Calculations on TaNbCo4 (P-6m2, No. 187) with r²SCAN (remark: doubtful) yield a net magnetic moment μ of 0.79 Bohr magnetons per atom.
Calculations on Mn5Co3N2 (Pmm2) with LDA (remark: doubtful) yield a net magnetic moment μ of 0.75 Bohr magnetons per atom.
Calculations on Mn3PtCu2Al6 (P2/m, No. 10) (at a pressure of 4.5 GPa) with GGA-PBE yield a net magnetic moment μ of 0.51 Bohr magnetons per atom.
Calculations on FeNi5 (P-3m1, No. 164) (at a pressure of 8 GPa) with r²SCAN yield a net magnetic moment μ of 1.05 Bohr magnetons per atom.
Calculations on Sr3NbRu2O9 (Cmmm) (+2% biaxial strain in the (001) plane) with GGA-PBE yield a net magnetic moment μ of 0.16 Bohr magnetons per atom.
Calculations on a 2D sheet of CoNiO4 (-1% uniaxial strain along the shortest lattice vector) with GGA-PBEsol yield a net magnetic moment μ of 0.17 Bohr magnetons per atom.
Calculations on Tl2VCS (P-6m2, No. 187) (ferromagnetic (0001) sheets with alternating magnetization) with LDA (remark: doubtful) yield a net magnetic moment μ of 0.00 Bohr magnetons per atom.
Calculations on Eu6Co6P17 (I-43m) with PBE+U yield a net magnetic moment μ of 1.42 Bohr magnetons per atom.
With GGA-PBE, we obtain for SnVS3Se (P3m1) a net magnetic moment μ of 0.05 Bohr magnetons per atom.
Calculations on NiAs-type FeTe (+1% uniaxial deformation along [0001], cell otherwise fixed) with r²SCAN yield a net magnetic moment μ of 1.07 Bohr magnetons per atom.
As measured, GdRh (phase not stated) at ambient pressure has a saturation moment per atom of 3.3 μB (4.2 K). Calculations on GdRh (Pm-3m, No. 221) (at a pressure of 4 GPa) with LDA yield a net magnetic moment μ of 3.51 Bohr magnetons per atom.
With GGA-PBEsol, we obtain for FePtPdNi (R3m, No. 160) a net magnetic moment μ of 1.00 Bohr magnetons per atom.
With GGA-PBE, we obtain for NaTiNBr (R3m, No. 160) (+2% biaxial strain parallel to (11-20)) a net magnetic moment μ of 0.24 Bohr magnetons per atom.
With GGA-PBEsol, we obtain for Mn3Fe3GaBi (P-6m2, No. 187) a net magnetic moment μ of 1.45 Bohr magnetons per atom.
Calculations on Co2ZrWO8 (Amm2, No. 38) with GGA-PBEsol (remark: not the ground state) yield a net magnetic moment μ of 0.66 Bohr magnetons per atom.
With rev-vdW-DF2, we obtain for MoReS4 (P-6m2, No. 187) a net magnetic moment μ of 0.07 Bohr magnetons per atom.
Calculations on TiRuO4 (P2_1/c, No. 14) (+2% biaxial strain parallel to (010)) with GGA-PBE yield a net magnetic moment μ of 0.09 Bohr magnetons per atom.
With GGA-PBE, we obtain for Li2MnAg2Ge3 (Pn-3m, No. 224) a net magnetic moment μ of 0.00 Bohr magnetons per atom.
Calculations on CaMnO3 (Pnma) with LDA (remark: not the ground state) yield a net magnetic moment μ of 0.59 Bohr magnetons per atom.
Calculations on zinc-blende FeO (F-43m, No. 216) (same cell size and shape as ZnO) with LDA yield a net magnetic moment μ of 2.00 Bohr magnetons per atom.
With HSE, we obtain for CuCrS2 (R3m, No. 160) (+3% biaxial strain parallel to (0001), zero out-of-plane strain) a net magnetic moment μ of 0.75 Bohr magnetons per atom.
With r²SCAN, we obtain for Ca3TiCAs2 (P-6m2, No. 187) (at a pressure of 1 GPa) (remark: not the ground state) a net magnetic moment μ of 0.18 Bohr magnetons per atom.
With GGA-PBE, we obtain for FeGa2Te4 (P-42m, No. 111) (+2% biaxial strain parallel to (001)) a net magnetic moment μ of 0.00 Bohr magnetons per atom.
Calculations on Sr2Cr3O8 (C2/m, No. 12) with PBE+U yield a net magnetic moment μ of 0.46 Bohr magnetons per atom.
In the lab, LaFeO3 (orthorhombic perovskite, Pnma) shows a saturation moment per atom of 0.0088 μB (single crystal, in a saturating field, weak ferromagnetic moment of canted antiferromagnet). Calculations on LaFeO3 (Imma, No. 74) with GGA-PBE yield a net magnetic moment μ of 0.61 Bohr magnetons per atom.
With GGA-PBEsol, we obtain for FeGeSi (Fmmm, No. 69) (+3% biaxial strain parallel to (001)) a net magnetic moment μ of 0.00 Bohr magnetons per atom.
With PBE+U, we obtain for TlCu6VO8 (Imm2, No. 44) a net magnetic moment μ of 0.23 Bohr magnetons per atom.
With WC, we obtain for MnCdTe2 (R3m, No. 160) (at a pressure of 2 GPa) (remark: not the ground state) a net magnetic moment μ of 1.25 Bohr magnetons per atom.
With GGA-PBEsol, we obtain for Mn2Co5Ni (P4/mmm, No. 123) (remark: doubtful) a net magnetic moment μ of 0.35 Bohr magnetons per atom.
Calculations on CrNbN2 (R-3m, No. 166) with revPBE yield a net magnetic moment μ of 0.49 Bohr magnetons per atom.
With GGA-PBEsol, we obtain for MnVO3 (R3c, No. 161) (remark: doubtful: two programs disagree under PBEsol) a net magnetic moment μ of 1.20 Bohr magnetons per atom.
With LDA, we obtain for Fe2PdNi9 (Cmmm) a net magnetic moment μ of 0.92 Bohr magnetons per atom.